crystal	symmetry	theory	result	observed
α-cristobalite SiO2	P41212	DFT (PBEsol)	cell parameter a 5.016 Å; lattice constant c 6.979 Å; crystallographic density Dx 2.272 g/cm³; average nearest-neighbour interatomic distance 1.630 Å; minimum interatomic distance 1.630 Å	a = 4.97, c = 6.92 Å (α cristobalite), density = 2.26 g/cm³ (cristobalite, X-ray density, phase in fly ash sintered at 1200 C, X-ray diffraction)
RuNbO4	Cmmm	DFT (PBEsol)	cell parameter a 6.493 Å; lattice parameter b 6.593 Å; lattice constant c 3.092 Å; crystallographic density Dx 6.472 g/cm³; average nearest-neighbour interatomic distance 1.997 Å; Nb–neighbour distance averaged over the 6 closest atoms 2.006 Å	-